Computed values

Compound	Symmetry	expt.	Theory	Energy of formation [eV/atom]
Ag5BiO4	P21/c	-	r2SCAN	-0.45
TaZrO4	P21/c	-	r2SCAN	-3.21
chalcopyrite GaCuTe2	I-42d	formation enthalpy -168.2 kJ/mol	r²SCANh	-0.40
TlPt3	Pm-3m	-	r2SCAN	-0.05
Co4Cu3BiO12	Im-3	-	r²SCAN+U+rVV10	-0.99
WSeS	P-3m1	-	r²SCAN+rVV10	-0.75
AuLi3O3	P42/mnm	-	r²SCAN+rVV10	-1.52
antiperovskite Fe4N	-	formation enthalpy -11.1 kJ/mol (γ', 298 K)	r2SCAN	-0.06
WTa3Te2S6	Imm2	-	rev-vdW-DF2	-0.84
ordered ZnSe0.8S0.2	I-4	-	HSE06	-0.89
Sr5Li6	Cmmm	-	PBEsol	0.04
SbCl5	P63/mmc	-	rev-vdW-DF2	-0.76
β-KSiH3	Pnma	-	HSE06	-0.15
K2Pb2Ge2O7	P-3	-	r²SCAN+rVV10	-1.80
WMn3O6	R-3	-	r²SCAN+U+rVV10	-2.13
ScYSe3	Pnma	-	r2SCAN	-2.06